First-principles data

We ran r2SCAN with semicore states on an O atom (bonded to 1 In and 4 Zn at 1.99 to 2.31 Å) in indium zinc oxide (amorphous, 1 In per 3 Zn) (defect-free, quenched sample 3) (remark: such values missed their lab check; a learned potential made the glass) and found that its NQCC C_Q for ¹⁷O is -1.20 MHz. When the recoil ejection of Si from the surface of clean Si(100) (p(2×2), buckled dimers) (kick along the outward normal to the Si atom, which has 4 Si-Si bonds to the surface and lies 1.46 Å below the highest atom, 1.18 nm² cell at 0 K, one trajectory after a recoil of 10.49 eV) is calculated with r2SCAN molecular dynamics, the rise in potential energy 6.46 fs into the simulation is 1.14 eV, the rise in potential energy 13.54 fs into the simulation is 2.70 eV, the rise in potential energy 20.03 fs into the simulation is 3.21 eV, the rise in potential energy 28.39 fs into the simulation is 4.01 eV, the rise in potential energy 37.37 fs into the simulation is 4.94 eV and the rise in potential energy 47.3 fs into the simulation is 5.98 eV. When Ta at the coincidence interface of Ru(0001) with bcc Ta(110) (one solute atom per 0.76 nm², matched at 6:5 surface cells, rotated by 19.5°, Ta strained by 0.2% and -1.8%) is calculated with r2SCAN meta-GGA (remark: not checked against measurements; an idealized interface, with no sites tried inside the Ta), the energy change on moving the solute from a substitutional site in bulk Ru to the most stable segregation site is -0.17 eV. When the reaction Ru(tmm)(CO)3 → Ru(tmm)(CO)2* + CO (Ru(tmm)(CO)3 = tricarbonyl(trimethylenemethane)ruthenium) at a full inhibitor layer of methanesulfonic acid (bound by MeSO3H + NH2* → CH3SO3* + NH3; 3.4 per nm²), less one molecule per cell, on amorphous Si3N4 with 4.3×10¹⁴ cm⁻² NH2 and 4.3×10¹⁴ cm⁻² NH (1.16 nm² cell, gas at 10 Pa) is calculated with transition-state theory on HSE06-D3(BJ)//r2SCAN+rVV10 (remark: not checked against measurements; an unconfirmed saddle; its edge-sharing tetrahedra may be unusually reactive; one patch of a glass that a learned potential made; the slab has a lower form; with estimated vibrations), the log₁₀ of the net reaction rate per surface site (s⁻¹) at 150 °C, side reactions ignored is -15.9, the log₁₀ of the net reaction rate per surface site (s⁻¹) at 250 °C, side reactions ignored is -12.9 and the log₁₀ of the net reaction rate per surface site (s⁻¹) at 350 °C, side reactions ignored is -10.9. When Al(C2H5)(acac) adsorbed on Al-terminated RuAl(100) (acac: acetylacetonate) is calculated with rev-vdW-DF2, the net atoms-in-molecules (AIM) charge of the adsorbate is -1.18 e, the work function change upon adsorption at one adsorbate per 1.61 nm² is 0.02 eV and the top harmonic vibrational frequency of the adsorbed species is 3048 1/cm. We ran HSE06-D3(BJ)//r2SCAN+rVV10 with a ωB97M-V cluster correction on the reaction O-H* + (O)2WCl3* → (O)3WCl2* + HCl (later ligand exchange; following O-H* + WCl5 → O-WCl4* + HCl and then O-H* + O-WCl4* → (O)2WCl3* + HCl; the grafted W is bonded to two O of the surface) on non-crystalline SiO2 with 4.1 surface OH per nm² (1.45 nm² cell) (remark: r2SCAN+rVV10 missed its lab check on barriers; may be largely strain; one patch of a glass that a learned potential made) and found that its activation energy Ea is 1.34 eV and its backward barrier from the adsorbed products is 0.57 eV. When a Ga atom (bonded to 4 O at 1.80 to 1.87 Å) in indium gallium oxide (amorphous, 1 In per 5 Ga) (defect-free, quenched sample 2) is calculated with HSE06 on r2SCAN geometries (remark: such values missed their lab check; a learned potential made the glass), the ⁷¹Ga quadrupolar coupling constant C_Q is 18.4 MHz. When a C atom (in C10H9Ru; bonded to H, 2 C and Ru; one of 8 alike) of the adsorbed product of the step RuCp2 → C10H9Ru* + H* (RuCp2 dissociates at a C-H bond of a ring) on Ru(0001), with a quarter layer of O in hcp hollows (2×2) (coverage 0.99 per nm²) is calculated with r2SCAN on r2SCAN+rVV10 geometries (remark: the product may have lower forms), the atoms-in-molecules (AIM) charge on C in the ground state is -0.14 e and the spread of the C 1s initial-state shifts across like atoms (highest minus lowest) is 0.34 eV. When anatase TiO2(101) with 0.9 HF per nm² adsorbed on the clean surface (1.16 nm² cell) is calculated with r2SCAN+rVV10, the number of back bonds broken in the simulation cell is 0.0. We ran harmonic transition-state theory on r2SCAN+rVV10//rev-vdW-DF2 on the reaction CH3NH* → CH3* + NH* on Si-terminated PtSi(011) (axes b < a < c) (remark: the same calculation in rev-vdW-DF2 missed its lab check on barriers) and found that its log10 kf(200 °C) in s⁻¹ is -17.0, its log10 kf(300 °C) in s⁻¹ is -11.8 and its log10 kf(400 °C) in s⁻¹ is -8.1. We ran B2GP-PLYP-D3(BJ)//ωB97X-D3(BJ) on Br atom loss from gaseous RhBr3 to form RhBr2 (remark: not checked against measurements; a ground state's spin is unsure) and found that its BDE at 0 K is 2.15 eV. We ran r2SCAN+rVV10 on one CH4 molecule in a-Si:H with C_H = 10 at.% (simulation cell: H12Si108) (at one cell's bottleneck, in a ring of 16 Si atoms, centred 1.46 Å from the nearest atom of the undisturbed glass, closest contact H to H 1.82 Å, at the transition state) (remark: a learned potential made the glass) and found that its harmonic vibrational frequency of the guest's highest mode with the glass atoms frozen is 3200 1/cm, its 2nd highest guest harmonic frequency in the frozen-host approximation is 3160 1/cm, its 3rd highest harmonic vibrational wavenumber of the guest in the rigid glass is 3140 1/cm, its harmonic vibrational frequency of the guest's 4th highest mode with the glass atoms frozen is 3020 1/cm, its harmonic vibrational frequency of the guest's 5th highest mode with the glass atoms frozen is 1530 1/cm and its harmonic vibrational frequency of the guest's 6th highest mode with the glass atoms frozen is 1520 1/cm. We ran HSE06 on r2SCAN geometries on an O atom (bonded to 2 In and 1 Ga; 2.56 Å from the defect) at interstitial H (charge -1; as H on metal; nearest metals In at 1.8 Å, Ga at 1.9 Å, Zn at 3.3 Å, In at 3.4 Å and In at 3.4 Å) in amorphous phase of In-Ga-Zn-O with 2:2:1 cation stoichiometry (remark: such values missed their lab check; a learned potential made the glass; usually not the lowest form at this charge; includes a lasting rearrangement of the glass) and found that its NQCC C_Q for ¹⁷O is 5.61 MHz. When an isolated neutral O–Ta atom pair (lowest electronic state found, relative to the separate atoms) is calculated with scalar-relativistic CCSD(T) (remark: not checked against measurements; lacks spin-orbit coupling, which matters here), the interatomic potential at 1.4 Å is -4.125 eV and the interatomic potential at 1.5 Å is -6.725 eV. We ran DD-PBE0 on O_i in a-In-Ga-O (In:Ga = 1:1) (at a site where it rests at charge 0 as a peroxide ion, with O bonded to In at 2.19 Å, In at 2.24 Å, Ga at 2.33 Å, and O bonded to Ga at 1.87 Å, In at 2.36 Å) (remark: a learned potential made the glass; not checked against measurements, and a related check on crystals missed; a single hole may be bound too weakly; one site in one model) and found that its defect correlation energy U_eff is -0.15 eV. We ran HSE06 on r2SCAN geometries on a Ga atom (bonded to 4 O at 1.80 to 1.90 Å) in amorphous phase of In-Ga-Zn-O with 2:1:1 cation stoichiometry (defect-free, quenched sample 5) (remark: such values missed their lab check; a learned potential made the glass) and found that its ⁷¹Ga quadrupolar coupling constant C_Q is 26.0 MHz.